Simulation summary

When a free-standing La$_{2}$O$_{3}$ (01$\bar{1}$1) thin film of 6 cation layers (hexagonal, P-3m1) (8 H$_{2}$O adsorbed per side per 55 Å², (2×1) surface unit cell, indices of the 3.9 × 3.9 × 6.1 Å bulk cell) is calculated with PBEsol on r2SCAN+rVV10 geometries (remark: not checked against measurements), the energy relative to the bulk hexagonal (P-3m1) phase and free H2O at 0 K is -400.3 meV per cation.